DFT results

## sapphire (aluminum(III) oxide), Ir at the Al position (Ir_Al), spin-1 center in the -2 charge state, symmetry close to C3
DFT-HSE06 results
remark: this charge is never the stable one
total aluminum spin population: 0.01 electrons
total iridium spin population: 1.54 electrons
total oxygen spin population: 0.45 electrons